Crystal  Symmetry  Case  Theory  Remark  Result
Mg₂LaNbN₄  Pmn2₁  sulfur-on-nitrogen substitution (site 3 of 3), on 1 of 16 sublattice sites  r²SCAN  -  total magnetization of the cell 1 μ_B; largest single-site spin moment (m_max) 0.233 μ_B
SrTa2O6  Pnma  Ag substituting for Sr, 1 in 4  GGA-PBEsol  doubtful: the moment doesn't fit the electron count, so bands are partly filled on this k-mesh  total magnetization of the cell 0.833 μ_B; largest single-site spin moment (m_max) 0.327 μ_B
Ba3HfTi2O9  Amm2  N substituting for O (next to 2 Ti), 11.1% N  WC  -  total magnetization of the cell 1 μ_B; largest single-site spin moment (m_max) 0.606 μ_B
CsCdZn₃As₃  Pmm2  neutral zinc interstitial, supercell of 32 atoms  GGA-PBEsol  doubtful  total magnetization of the cell 0.289 μ_B; largest single-site spin moment (m_max) 0.065 μ_B
palmierite-type strontium orthovanadate  -  molybdenum-on-vanadium substitution, on 1 of 4 sublattice sites  vdW-DF  -  total magnetization of the cell 1 μ_B; largest single-site spin moment (m_max) 0.589 μ_B
Co₄Ni₂Cu  P3m1  ruthenium-on-cobalt substitution (site 6 of 8), doped with 12.5% ruthenium  LDA  doubtful  total magnetization of the cell 12.28 μ_B
ZnS (zinc sulfide)  Cm  cobalt-on-zinc substitution (site 2 of 5), on 1 of 15 sublattice sites  LDA  -  total magnetization of the cell 3 μ_B; largest single-site spin moment (m_max) 2.340 μ_B
α-copper gallium oxide  -  mercury-on-gallium substitution, doped with 14.3% mercury  DSH  -  total magnetization of the cell 1 μ_B
ordered W₀.₅Mo₀.₅S₀.₅Se₁.₅  Pmm2  phosphorus-on-sulfur substitution, on 1 of 8 sublattice sites  r2SCAN+D3(BJ)  doubtful  total magnetization of the cell 0.250 μ_B; largest single-site spin moment (m_max) 0.047 μ_B
M-type lutetium tantalate  C2/c  phosphorus-on-oxygen substitution (4-fold site), doped with 6.25% phosphorus  GGA-PBEsol  -  total magnetization of the cell 1 μ_B; largest single-site spin moment (m_max) 0.407 μ_B
trirutile MgBi₂O₆  -  lead-on-bismuth substitution, doped with 6.25% lead  LDA  doubtful  total magnetization of the cell 0.098 μ_B; largest single-site spin moment (m_max) 0.008 μ_B
SiO₂ (silica)  I-42d  lithium-on-silicon substitution, doped with 25% lithium  GGA-PBEsol  -  total magnetization of the cell 3 μ_B; largest single-site spin moment (m_max) 0.581 μ_B
Sn2ZrF8  C2/m  Bi substituting for Sn, 1 in 6  BEEF-vdW  -  total magnetization of the cell 1 μ_B
kesterite-type copper zinc germanium sulfide  -  tungsten-on-germanium substitution, on 1 of 4 sublattice sites  GGA-PBEsol  -  total magnetization of the cell 1.926 μ_B; largest single-site spin moment (m_max) 0.946 μ_B
Cs3Bi2Br9  P-3m1  S substituting for Br (next to 2 Bi), 1 in 18  N12  -  total magnetization of the cell 1 μ_B; largest single-site spin moment (m_max) 0.203 μ_B
TiGeO₄  I4₁md  neutral germanium-site vacancy, supercell of 48 atoms  r2SCAN-L  doubtful: the moment doesn't fit the electron count, so bands are partly filled on this k-mesh  total magnetization of the cell 2.889 μ_B; largest single-site spin moment (m_max) 0.659 μ_B
Ca2MnWO6  P21/c  neutral O vacancy (next to 1 Ca, 1 Mn and 1 W), 40-atom cell  r2SCAN+rVV10  not the ground state; doubtful: the cells may be in different spin or electronic states, so their differences needn't come from the stated change  total magnetization of the cell 20 μ_B
Cs₂PdHgBr₆  I4/mmm  neutral mercury on the cesium site, supercell of 40 atoms  WC  -  total magnetization of the cell 1 μ_B; largest single-site spin moment (m_max) 0.480 μ_B
AcCuTeO₆  P312  neutral actinium interstitial, supercell of 27 atoms  r2SCAN+D3(BJ)-ATM  -  total magnetization of the cell 3 μ_B; largest single-site spin moment (m_max) 0.676 μ_B
V₂O₅ (vanadium pentoxide)  Fdd2  nitrogen-on-oxygen substitution (site 1 of 3), doped with 10% nitrogen  MVS  -  total magnetization of the cell 1 μ_B; largest single-site spin moment (m_max) 0.598 μ_B
Ca₃V₂O₈ (calcium orthovanadate)  C2/m  potassium-on-calcium substitution (site 1 of 2), doped with 16.7% potassium  GGA-PBEsol  -  total magnetization of the cell 1 μ_B; largest single-site spin moment (m_max) 0.148 μ_B
ZnTe (zinc telluride)  -  cobalt-on-zinc substitution, on 1 of 27 sublattice sites  BEEF-vdW  -  total magnetization of the cell 3.001 μ_B; largest single-site spin moment (m_max) 2.136 μ_B
MgZn₂Se₂Te  P2₁  neutral hydrogen interstitial, supercell of 24 atoms  revTPSS  doubtful  total magnetization of the cell 0.368 μ_B; largest single-site spin moment (m_max) 0.067 μ_B
CaMgSc₄O₈  R3m  titanium-on-scandium substitution (4-fold site), on 1 of 16 sublattice sites  r2SCAN+rVV10  -  total magnetization of the cell 1 μ_B; largest single-site spin moment (m_max) 0.641 μ_B
titanite-type CaGe₂O₅  C2/c  iron-on-germanium substitution (6-fold site), on 1 of 8 sublattice sites  r2SCAN+rVV10  -  total magnetization of the cell 4 μ_B; largest single-site spin moment (m_max) 3.171 μ_B
alpha-OsP4  P21/c  Mn substituting for Os, 1 in 6  r²SCAN  -  total magnetization of the cell 1 μ_B; largest single-site spin moment (m_max) 1.169 μ_B
CaAg₂GeF₈  Cmmm  neutral germanium on the silver site, supercell of 24 atoms  GGA-PBEsol  doubtful  total magnetization of the cell 0.482 μ_B; largest single-site spin moment (m_max) 0.152 μ_B
KRhTe2  R3m  Mn substituting for Rh, 1 in 7  MS0  -  total magnetization of the cell 4 μ_B; largest single-site spin moment (m_max) 4.080 μ_B
ordered ScTa₀.₅Nb₀.₅O₄  Immm  nitrogen-on-oxygen substitution (next to 2 Sc and 1 Ta), doped with 4.17% nitrogen  GGA-PBEsol  -  total magnetization of the cell 0.999 μ_B; largest single-site spin moment (m_max) 0.482 μ_B
ilmenite-type calcium stannate  -  manganese-on-tin substitution, on 1 of 6 sublattice sites  TASK  -  total magnetization of the cell 3 μ_B; largest single-site spin moment (m_max) 3.194 μ_B
NaGeSbO₅  C2/c  gallium-on-germanium substitution, on 1 of 6 sublattice sites  TASK  -  total magnetization of the cell 1.002 μ_B; largest single-site spin moment (m_max) 0.222 μ_B
ordered Sc₀.₂₅Ga₀.₅Al₀.₂₅N  Cmmm  titanium-on-gallium substitution, on 1 of 8 sublattice sites  AM05  doubtful: the moment doesn't fit the electron count, so bands are partly filled on this k-mesh  total magnetization of the cell 0.528 μ_B; largest single-site spin moment (m_max) 0.333 μ_B